Computed values

Task: estimate the RPBE on rescaled r2SCAN geometries result for cleavage through a sheet of Li on Ru sites in the (0001) plane of Ru [P63/mmc] (3.95 Li per nm² or 1 per 4 primitive cells of the plane, neutral cell, cut between atomic planes 2.13 Å apart) (remark: not checked against measurements).
Answer: change in work of separation per Li solute atom vs. the undoped crystal, without surface relaxation -1.07 eV, maximum traction under rigid separation (estimated at the r2SCAN peak-traction opening) 29.6 GPa and peak traction change Δσ_max/σ_max,0 relative to the pure crystal (estimated at the r²SCAN peak opening) -15.1 %